Q: What does PBE0+SOC give for BaSrTiSe4 [P2_1/m, monoclinic]?
A: The computed band gap is 3.33 eV.

Q: What does PBEsol give for HgCd3S4 [P-4m2] (remark: without LO-TO splitting)?
A: The top zone-centre optical mode is 286 cm-1.